{"formula": "rhombohedral Mn6Co7", "sg": "R-3m", "xc": "DFT (PBE)", "density [g/cm³]": 7.90, "energy above competing phases [meV/atom]": 83, "cohesive energy [eV/atom]": 4.44, "states at Fermi level [per eV per atom]": 1.02}
{"formula": "monoclinic Li4PbO4", "sg": "C2", "experimental value": "Li4PbO4 (orthorhombic, Cmcm): density = 4.98 g/cm³", "xc": "r2SCAN meta-GGA", "density [g/cm³]": 4.99, "energy above competing phases [meV/atom]": 57, "cohesive energy [eV/atom]": 3.96}